According to r2SCAN with HSE06's shift, amorphous germanium-antimony-tellurium-selenium (29 at.% Ge, 5 at.% Sb, 59 at.% Te and 7 at.% Se) (remark: a learned potential made the glass; this method failed a lab check: Tauc gap, between like materials) has a computed Tauc gap of 0.487 eV.
At the r2SCAN with HSE06's shift level, amorphous Al-doped HfO2 (13 cation % Al) (remark: a learned potential made the glass) shows a computed Tauc gap of 5.55 eV and a refractive index at 633 nm of 2.044.
At the r2SCAN with HSE06's shift level, a-Sn-In-Al-O (cation ratio Sn:In:Al = 50:35:15) (remark: a learned potential made the glass) shows a computed Tauc gap of 2.40 eV and a refractive index at 633 nm of 2.045.
According to r2SCAN with HSE06's shift, a-Al34.2B8.5O43.5N13.7 (remark: a learned potential made the glass) has a computed Tauc gap of 5.15 eV and a refractive index at 633 nm of 1.728.
At the r2SCAN with HSE06's shift level, amorphous germanium-antimony-selenium (25 at.% Ge, 38 at.% Sb and 37 at.% Se) (remark: a learned potential made the glass; this method failed a lab check: Tauc gap, between like materials) shows a computed Tauc gap of 0.566 eV.
According to r2SCAN with HSE06's shift, a-Si-Y-O (cation ratio Si:Y = 62:38) (remark: a learned potential made the glass) has a computed Tauc gap of 6.44 eV and a refractive index at 633 nm of 1.689.
According to r2SCAN with HSE06's shift, a-(B0.53Al0.35Y0.12)2O3 (remark: a learned potential made the glass) has a computed Tauc gap of 6.75 eV and a refractive index at 633 nm of 1.622.
According to r2SCAN with HSE06's shift, amorphous arsenic-tellurium-selenium (37 at.% As, 29 at.% Te and 34 at.% Se) (remark: a learned potential made the glass; this method failed a lab check: Tauc gap, between like materials) has a computed Tauc gap of 1.05 eV.
According to r2SCAN with HSE06's shift, a-Al-B-Si-O (cation ratio Al:B:Si = 67:17:16) (remark: a learned potential made the glass) has a computed Tauc gap of 6.12 eV and a refractive index at 633 nm of 1.604.
According to r2SCAN with HSE06's shift, a-Si33.5Sr10O15.2N41.2 (remark: a learned potential made the glass) has a computed Tauc gap of 4.33 eV and a refractive index at 633 nm of 1.901.
At the r2SCAN with HSE06's shift level, amorphous germanium-arsenic-selenium (27 at.% Ge, 30 at.% As and 43 at.% Se) (remark: a learned potential made the glass; this method failed a lab check: Tauc gap, between like materials) shows a computed Tauc gap of 1.16 eV.
At the r2SCAN with HSE06's shift level, amorphous As45Ge5Te50 (remark: a learned potential made the glass; this method failed a lab check: Tauc gap, between like materials) shows a computed Tauc gap of 0.742 eV.
According to r2SCAN with HSE06's shift, a-Hf-Al-Zn-O (cation ratio Hf:Al:Zn = 49:40:11) (remark: a learned potential made the glass) has a computed Tauc gap of 5.57 eV and a refractive index at 633 nm of 1.934.
At the r2SCAN with HSE06's shift level, a-HZO (Hf:Zr = 64:36) (remark: a learned potential made the glass) shows a computed Tauc gap of 5.23 eV and a refractive index at 633 nm of 2.126.
According to r2SCAN with HSE06's shift, amorphous Si75Zn16B9 oxide (remark: a learned potential made the glass) has a computed Tauc gap of 5.54 eV and a refractive index at 633 nm of 1.517.
At the r2SCAN with HSE06's shift level, a-Al-Hf-Si-O (cation ratio Al:Hf:Si = 43:30:27) (remark: a learned potential made the glass) shows a computed Tauc gap of 5.96 eV and a refractive index at 633 nm of 1.761.
At the r2SCAN with HSE06's shift level, amorphous B54Si30Ba16 oxide (remark: a learned potential made the glass) shows a computed Tauc gap of 6.88 eV and a refractive index at 633 nm of 1.545.
At the r2SCAN with HSE06's shift level, a-Si-Zr-Al-Sr-O (cation ratio Si:Zr:Al:Sr = 68:20:7:5) (remark: a learned potential made the glass) shows a computed Tauc gap of 6.08 eV and a refractive index at 633 nm of 1.626.
According to r2SCAN with HSE06's shift, a-Si-Zn-Al-O (cation ratio Si:Zn:Al = 65:18:17) (remark: a learned potential made the glass) has a computed Tauc gap of 5.22 eV and a refractive index at 633 nm of 1.550.
At the r2SCAN with HSE06's shift level, amorphous Hf51Zr25Si12Ta12 oxide (remark: a learned potential made the glass) shows a computed Tauc gap of 5.17 eV and a refractive index at 633 nm of 2.061.
At the r2SCAN with HSE06's shift level, amorphous arsenic-antimony-tellurium-selenium (5 at.% As, 25 at.% Sb, 45 at.% Te and 25 at.% Se) (remark: a learned potential made the glass; this method failed a lab check: Tauc gap, between like materials) shows a computed Tauc gap of 0.841 eV.
At the r2SCAN with HSE06's shift level, a-Al-Si-Y-O (cation ratio Al:Si:Y = 57:36:7) (remark: a learned potential made the glass) shows a computed Tauc gap of 6.25 eV and a refractive index at 633 nm of 1.618.
According to r2SCAN with HSE06's shift, amorphous germanium-arsenic-tellurium (46 at.% Ge, 11 at.% As and 43 at.% Te) (remark: a learned potential made the glass; this method failed a lab check: Tauc gap, between like materials) has a computed Tauc gap of 0.281 eV.
At the r2SCAN with HSE06's shift level, amorphous La59Ti41 oxide (remark: a learned potential made the glass) shows a computed Tauc gap of 4.56 eV and a refractive index at 633 nm of 2.146.
At the r2SCAN with HSE06's shift level, amorphous germanium-antimony-sulfur (8 at.% Ge, 55 at.% Sb and 37 at.% S) (remark: a learned potential made the glass; this method failed a lab check: Tauc gap, between like materials) shows a computed Tauc gap of 0.629 eV.
At the r2SCAN with HSE06's shift level, a-Hf-La-Y-O (cation ratio Hf:La:Y = 57:32:11) (remark: a learned potential made the glass) shows a computed Tauc gap of 5.43 eV and a refractive index at 633 nm of 2.066.
According to r2SCAN with HSE06's shift, amorphous As25In14Sb10Se51 (remark: a learned potential made the glass; this method failed a lab check: Tauc gap, between like materials) has a computed Tauc gap of 1.29 eV.
At the r2SCAN with HSE06's shift level, amorphous Si58Al33Ca9 oxide (remark: a learned potential made the glass) shows a computed Tauc gap of 6.59 eV and a refractive index at 633 nm of 1.543.
At the r2SCAN with HSE06's shift level, a-Hf34.2O60.5N5.3 (remark: a learned potential made the glass) shows a computed Tauc gap of 4.51 eV and a refractive index at 633 nm of 2.166.
According to r2SCAN with HSE06's shift, a-Hf24.9Sr8.6Sc5.5O50.1N11 (remark: a learned potential made the glass) has a computed Tauc gap of 4.13 eV and a refractive index at 633 nm of 2.091.
At the r2SCAN with HSE06's shift level, amorphous Hf65Si18Zr17 oxide (remark: a learned potential made the glass) shows a computed Tauc gap of 5.49 eV and a refractive index at 633 nm of 2.018.
At the r2SCAN with HSE06's shift level, a-(Zr0.42Hf0.32Si0.26)O2 (remark: a learned potential made the glass) shows a computed Tauc gap of 5.45 eV and a refractive index at 633 nm of 1.982.